Simulation summary

formula, method, remark, "energy change of the surface reaction, each species adsorbed on its own [eV]"
reaction Ru(EtCp)2* + O* → Ru(cyclo[C(CHCH3)CHCHCHCH])(EtCp)* + OH* on Ru(0001), rev-vdW-DF2, this method puts whole depositions too far uphill, -1.30
surface reaction CH₂OH_ads → HCHO_ads + H_ads on single-crystal Mo(111), RPBE//rev-vdW-DF2, not checked against measurements, -0.88